With RPBE at r2SCAN's lattice, we obtain for the Si_In-Be_In complex in InP (indium(III) phosphide) (charge 0, Cs symmetry) (remark: further local modes may be missing; the cell may be too small) a mean distance from Be to 3 P neighbours (for the defect's Be, 64-site cell, one k-point) of 2.240 Å and a mean distance from Si to 4 P neighbours (for the defect's Si, 64-site cell, one k-point) of 2.323 Å.